Computed values

PBEsol gives GaAl5P5As (Cm, #8) (pressure: 3 GPa) a static dielectric constant κ of 11. PBEsol gives Ag2CdSiS4 (I-42m, #121) (remark: doubtful) a static dielectric constant κ of 10. r2SCAN predicts that Zn4InGaO7 (P63/mmc, #194) (biaxial ε_∥ = -1.2%, (11-20) plane) has a static dielectric constant κ of 10. PBEsol gives ordered In0.5GaAl0.5O3 (R-3, #148) (biaxial ε_∥ = +1.5%, (0001) plane) a static dielectric constant κ of 15. PBEsol gives K2RbNbO4 (I-4, #82) a static dielectric constant κ of 6. r2SCAN predicts that NaZn2AlTe4 (I-42m, #121) has a static dielectric constant κ of 9. PBEsol gives GaAl2P2N (Imm2, #44) (remark: doubtful) a static dielectric constant κ of 14. PBEsol predicts that Ag2ScF5 (Immm, #71) (pressure: 3 GPa) has a static dielectric constant κ of 10. r2SCAN predicts that ZnCl2 (I-42d) has a static dielectric constant κ of 5. PBEsol predicts that La2SeO5 (Aem2, #39) (pressure: 8 GPa) has a static dielectric constant κ of 16. r2SCAN+D3(BJ) gives SrZrSi2O7 (C2, #5) a static dielectric constant κ of 11. r2SCAN gives Cd2GeO4 (I-42m, #121) a static dielectric constant κ of 8. r2SCAN predicts that Sr2SeH2 (I4/mmm, #139) (applied [110]–[001] shear of +6.75%) has a static dielectric constant κ of 13. PBEsol predicts that LiTa2NbO8 (Cm, #8) has a static dielectric constant κ of 24. PBEsol gives ordered Ta0.5Nb0.5AsO5 (Amm2, #38) a static dielectric constant κ of 14. PBEsol predicts that CdZn2Te3 (Cc) (+0.75% biaxial strain in the (001) plane) (remark: doubtful) has a static dielectric constant κ of 12.